According to RS-DDH, rhombohedral Bi2Se3 in #166 has a calculated maximum bandgap in the neighbourhood of the Fermi energy of 0.624 eV and a calculated E_gap (HOMO-LUMO) of 0.624 eV. Measurements on it find a band gap of 0.27 eV (tetradymite, 298 K).
At the WC level, the (100) facet of LaRh2Si2N in #139 (film 6.0 angstroms in thickness) shows a vacuum work function of 3.65 eV.
According to mBEEF, ThPtIn intermetallic in #189 has an electronic density of states near the Fermi level (within about 0.4 eV) of 0.491 states/eV per atom.
At the r2SCAN+D3(BJ)-ATM level, calcium zinc oxide (Ca2ZnO3) in #71 (remark: doubtful) shows a hole effective mass m_h* harmonically averaged over directions of 1.385 mₑ.
At the HSE06 level, the (010) facet of K5H3F2 in #12 (film 5.8 angstroms in thickness) shows an electron affinity of 0.73 eV.
According to r2SCAN+D3(BJ), the (001) facet of Hf2Pt3 intermetallic in #139 (film 21.8 angstroms in thickness) has a surface energy per unit area of 2.62 J m⁻².
According to r2SCAN+D3(BJ), a free-standing 2D crystal of orange HgI2 in #141 (2-layer stack) has an energy of cleavage of 0.25 J m⁻².
At the MACE-MPA-0 (machine-learned potential) level, Ta2PtPd4 intermetallic in #12 shows a V/N of 15.8 Å³ per atom.
According to HSE06, Mn2VPO7 in #8 has a calculated maximum bandgap in the neighbourhood of the Fermi energy of 2.997 eV, a calculated E_gap (HOMO-LUMO) of 2.997 eV and a max. atomic spin moment m_s of 4.383 μ_B.
At the PBEsol level, the (100) facet of indium gallium arsenide (InGaAs2) in #115 (film 10.4 angstroms in thickness) shows an ionization potential (IP) of 4.81 eV.
At the PBEsol level, the (010) surface of Tl2PdHgCl6 in C2/m (10.2 Å film) shows a surface energy per unit area of 0.18 J m⁻².
At the HSE06 level, the (001) facet of TiAl12 intermetallic in #204 (film 11.4 angstroms in thickness) shows a calculated band-gap energy of 0.00 eV.
According to LDA, an In-on-Mg substitution (InMg) (site 3 of 3) in magnesium cadmium zinc sulfide (Mg3Cd2Zn3S8) in #6 (1-in-6 replacement) (remark: doubtful: the moment doesn't fit the electron count, so bands are partly filled on this k-mesh) has a net spin magnetic moment per cell of 0.555 μ_B and a max. atomic spin moment m_s of 0.168 μ_B.
According to vdW-DF2, the (010) facet of hafnium titanium nitride (Hf2TiN) in #71 (film 8.1 angstroms in thickness) (remark: doubtful: it includes the strain energy of another functional's geometry) has a surface energy per unit area of 1.72 J m⁻².
According to HSE06+D3, InSbS in Pm has a hole effective mass m_h* harmonically averaged over directions of 1.140 mₑ.
According to LDA, Co2Pt3Ni4 intermetallic in #12 (remark: doubtful: it includes the strain energy of another functional's geometry) has an enthalpy of formation of -0.04 eV atom⁻¹.
According to LDA, the (110) facet of W6Mo intermetallic in #12 (film 8.7 angstroms in thickness) has a calculated band-gap energy of 0.00 eV.
At the r2SCAN level, the (100) facet of Hf2Au3 intermetallic in #129 (film 5.3 angstroms in thickness) shows a vacuum work function of 4.05 eV.
According to r2SCAN, the (10-10) surface of ScTi2Zn6 in P6/mmm (6.4 Å film) has an avg. NN distance r_NN of 2.611 Å, a z_max − z_min of the slab's atomic positions of 4.551 Å and a minimum distance between any two atoms of 2.450 Å.
At the rVV10 level, an I-on-Te substitution (ITe) in W2Mo2S7Te in #6 (1-in-4 replacement) shows a substitution energy E_sub of 0.73 eV.
At the HSEsol level, CuGaTi2O6 in R3 shows a calculated maximum bandgap in the neighbourhood of the Fermi energy of 2.181 eV and a calculated E_gap (HOMO-LUMO) of 2.181 eV.
At the LDA level, a neutral V-on-Ru antisite in V2MoRu in P4/mmm (32-atom cell) shows an electronic density of states near the Fermi level (within about 0.4 eV) of 0.672 states/eV per atom.
At the r2SCAN level, 9R perovskite BaSiO3 shows a Voigt–Reuss–Hill shear modulus of 95.61 GPa, an aggregate Young's modulus Y (VRH) of 236.5 GPa, a C11 of 277.0 GPa, a C12 of 100.5 GPa, a C13 of 44.18 GPa and a C33 of 424.2 GPa.
At the TM level, a neutral O interstitial (O_i) in magnesium zinc gallium oxide (MgZnGa4O8) in #160 (supercell size: 28 atoms, reference: pure elements) (remark: doubtful: it includes the strain energy of another functional's geometry) shows an energy of formation of 2.44 eV.